Crystal  Space group  Case  Method  Frequency below which heat is carried in 100 nm grains (50%) [cm-1]  Frequency below which heat is carried in 100 nm grains (90%) [cm-1]
NaCaIrH6  F-43m, no. 216  at 300 K  DFT-r2SCAN  74  163
Co2GeS4  Fd-3m, no. 227  at 600 K  DFT-r2SCAN  86  199
Ca2(PO4)Cl  Pbcm  at 300 K  DFT-r2SCAN  89  240
Ca2YNbO6  P2_1/c, no. 14  at 300 K  DFT-r2SCAN  84  272
GaAlO3  Pna2_1, no. 33  at 600 K  DFT-r2SCAN  83  480
LaMg3Sb3  R-3, no. 148  at 600 K  r2SCAN+rVV10  41  96
K2Ge(IO3)6  R-3, no. 148  at 300 K  DFT-r2SCAN  44  197
Sr2Hf3O8  C2/m  at 300 K  DFT-r2SCAN  63  191
MnSnSb2O8  Cmmm, no. 65  at 600 K  r2SCAN+U  108  269
PrCd3P3  P6_3/mmc, no. 194  at 300 K  DFT-r2SCAN  51  124
SrTaO2N  Cc  at 300 K  DFT-r2SCAN  129  398
YInSe3  P3m1, no. 156  at 300 K  r2SCAN+rVV10  50  83
NaPb2LaS4  I4/mmm, no. 139  at 300 K  r2SCAN+rVV10  73  162
Li2BeF4  R-3  at 300 K  DFT-r2SCAN  62  187
Na3MoO3F3  R3  at 300 K  DFT-r2SCAN  62  205
CaBi2Te4  R-3m, no. 166  at 300 K  r2SCAN+rVV10  38  87
Cu4NiSi2S7  P1, no. 1  at 600 K  DFT-r2SCAN  45  68
21H-SiC  P3m1, no. 156  at 600 K  DFT-r2SCAN  287  470
AgCu2F6  C2/m, no. 12  at 300 K  DFT-r2SCAN  58  184
Zn2GeO4  R-3, no. 148  at 300 K  DFT-r2SCAN  59  137
In2TeSe4  I4/m  at 300 K  r2SCAN+rVV10  40  109
CH4LiN3  P2_1/c, no. 14  at 300 K  r2SCAN+rVV10  81  163
AgCo2F6  P-1, no. 2  at 300 K  r2SCAN+U  68  223
Ca2Al2O5  Fmmm, no. 69  at 300 K  DFT-r2SCAN  108  522